At the MACE-MPA-0+D3(BJ) (machine-learned potential) level, monoclinic LaNb2O8Y [C2] shows a compression modulus of 130 GPa.

According to PET-MAD-S 1.6+D3(BJ) (machine-learned potential), rhombohedral InN4ScY2 [R3m] has a compression modulus of 169 GPa.

According to PBE+D3(BJ), trigonal Hf3SSe5 [P31m] has a compression modulus of 36 GPa.

At the DFT-PBEsol level, monoclinic Al2AsGaInPSb2 [Cm] shows a compression modulus of 60 GPa.

At the SevenNet-l3i5 (machine-learned potential) level, In3GaSb4 [P-43m] shows a compression modulus of 35 GPa.

At the SevenNet-l3i5 (machine-learned potential) level, rhombohedral GeO6Sc2Zn [R3] shows a compression modulus of 115 GPa.

According to DFT-r2SCAN, CuAu-ordered AlGaN2 has a compression modulus of 201 GPa.

According to DFT (LDA), InGaSeTe [P3m1] has a compression modulus of 29 GPa.